First-principles data

According to r2SCAN, Hf3GeN2 in P6_3/mmc, No. 194 has a 1D u_rms(Hf) at 298 K of 0.058 Å, a 1D u_rms(Ge) at 298 K of 0.096 Å and a 1D u_rms(N) at 298 K of 0.064 Å.

At the r2SCAN level, Rb3CuO2 in P2_1/c, No. 14 shows a 1D u_rms(Rb) at 298 K of 0.152 Å, a 1D u_rms(Cu) at 298 K of 0.128 Å and a 1D u_rms(O) at 298 K of 0.162 Å.

At the r2SCAN level, Nb2Ru3Sn2 in R3m shows a 1D u_rms(Nb) at 298 K of 0.060 Å, a 1D u_rms(Ru) at 298 K of 0.057 Å and a 1D u_rms(Sn) at 298 K of 0.063 Å.

At the r2SCAN+rVV10 level, K3BiTe3 in P2_13, No. 198 shows a 1D u_rms(K) at 298 K of 0.170 Å, a 1D u_rms(Bi) at 298 K of 0.159 Å and a 1D u_rms(Te) at 298 K of 0.159 Å.

At the r2SCAN+rVV10 level, Y3C in Immm, No. 71 shows a 1D u_rms(Y) at 298 K of 0.088 Å and a 1D u_rms(C) at 298 K of 0.092 Å.

According to r2SCAN+rVV10, BaCaMgAsP in Cmc21 has a 1D u_rms(Ba) at 298 K of 0.111 Å, a 1D u_rms(Ca) at 298 K of 0.101 Å, a 1D u_rms(Mg) at 298 K of 0.100 Å, a 1D u_rms(As) at 298 K of 0.089 Å and a 1D u_rms(P) at 298 K of 0.101 Å.

At the r2SCAN+U level, Ca2NiMnO6 in P312 shows a 1D u_rms(Ca) at 298 K of 0.078 Å, a 1D u_rms(Ni) at 298 K of 0.063 Å, a 1D u_rms(Mn) at 298 K of 0.065 Å and a 1D u_rms(O) at 298 K of 0.083 Å.

According to r2SCAN, Sc2Fe3Si in P6_3/mmc, No. 194 has a 1D u_rms(Sc) at 298 K of 0.071 Å, a 1D u_rms(Fe) at 298 K of 0.064 Å and a 1D u_rms(Si) at 298 K of 0.070 Å.

According to r2SCAN+U, MnPt3O6 in Cmmm has a 1D u_rms(Mn) at 298 K of 0.084 Å, a 1D u_rms(Pt) at 298 K of 0.051 Å and a 1D u_rms(O) at 298 K of 0.068 Å.

At the r2SCAN level, ordered Cd0.5Zn0.5S in P-4m2, No. 115 shows a 1D u_rms(Cd) at 298 K of 0.121 Å, a 1D u_rms(Zn) at 298 K of 0.114 Å and a 1D u_rms(S) at 298 K of 0.104 Å.

According to r2SCAN, Mn3Ni in P6_3/mmc, No. 194 has a 1D u_rms(Mn) at 298 K of 0.077 Å and a 1D u_rms(Ni) at 298 K of 0.075 Å.

At the r2SCAN+U level, Sr2HfMoO6 in P21/c shows a 1D u_rms(Sr) at 298 K of 0.085 Å, a 1D u_rms(Hf) at 298 K of 0.055 Å, a 1D u_rms(Mo) at 298 K of 0.052 Å and a 1D u_rms(O) at 298 K of 0.087 Å.

At the r2SCAN+U level, La2MgNiO6 in R-3, No. 148 shows a 1D u_rms(La) at 298 K of 0.071 Å, a 1D u_rms(Mg) at 298 K of 0.066 Å, a 1D u_rms(Ni) at 298 K of 0.051 Å and a 1D u_rms(O) at 298 K of 0.088 Å.

According to r2SCAN+U, Sr2FePtO6 in P2_1/c, No. 14 has a 1D u_rms(Sr) at 298 K of 0.085 Å, a 1D u_rms(Fe) at 298 K of 0.065 Å, a 1D u_rms(Pt) at 298 K of 0.051 Å and a 1D u_rms(O) at 298 K of 0.092 Å.

At the r2SCAN+rVV10 level, Rb2S2 in Immm shows a 1D u_rms(Rb) at 298 K of 0.172 Å and a 1D u_rms(S) at 298 K of 0.172 Å.

At the r2SCAN level, PdPtS2 in Pmmm, No. 47 shows a 1D u_rms(Pd) at 298 K of 0.083 Å, a 1D u_rms(Pt) at 298 K of 0.081 Å and a 1D u_rms(S) at 298 K of 0.080 Å.